According to GGA-PBEsol, BaSrSeSO$_{8}$ (P3m1, No. 156) (remark: doubtful) has a reciprocal of the direction-averaged inverse hole effective mass of 2.691 m₀.

At the LAK level, rutile-type iridium dioxide shows a D(E) averaged from about 0.2 eV below to about 0.2 eV above E$_{F}$ of 0.514 states/eV per atom.

At the r²SCAN level, Ga$_{2}$S$_{2}$Se (Cc, No. 9) (-2% biaxial strain in the (001) plane) shows a total energy per atom referenced to zero strain of 4.371 meV per atom and a ⟨σ$_{∥}$⟩ (tension positive) of -1.605 GPa.

At the LDA level, Pb$_{4}$SnS$_{3}$Se$_{2}$ (Imm2, No. 44) (remark: doubtful: it includes the strain energy of another functional's geometry) shows an E$_{f}$ of -0.5 eV atom⁻¹.

At the GGA-PBEsol level, K6O2S (P-31m) (at 3 GPa) shows a mean atomic volume of 26 Å3/atom.

According to r²SCAN, AgSbS (C2/m, No. 12) (remark: without LO-TO splitting) has a maximum zone-center phonon frequency (no LO-TO splitting) of 295 1/cm.

According to GGA-PBEsol, KAuC$_{2}$ (P4$_{2}$/mmc, No. 131) (+1.2% biaxial strain in the (001) plane) has a lowest optical-branch frequency at the BZ center (negative for an imaginary mode) of 23.70 1/cm, a mean electronic dielectric constant ε$_{∞}$ of 4.181, an isotropically averaged refractive index n(λ → ∞) of 2.045 and a Δn (n$_{e}$ − n$_{o}$) of -0.345.

According to PET-OMat-S (machine-learned potential), rhombohedral barium bismuthate (R$\bar{3}$, No. 148) (+0.8% uniaxial strain along [0001]) has a lowest optical-branch frequency at the BZ center (negative for an imaginary mode) of 44.64 1/cm.

According to HSE, Ge$_{5}$SnS$_{5}$Te (P3m1, No. 156) (-1.2% biaxial strain in the (0001) plane) (remark: doubtful: the k-points may have missed a band edge, or a crossing of bands) has a calculated E$_{g}$^dir of 1.206 eV.

According to r²SCAN, AgCdSbO$_{4}$ (I$\bar{4}$, No. 82) has an electron effective mass of 0.27 m₀.

At the optB86b-vdW level, HfV$_{2}$C$_{2}$ (R$\bar{3}$m, No. 166) shows an E$_{f}$ of -0.6 eV atom⁻¹.

At the HSE level, Sr$_{5}$Mg (P$\bar{6}$2m, No. 189) shows a calculated band gap of 0.0 eV.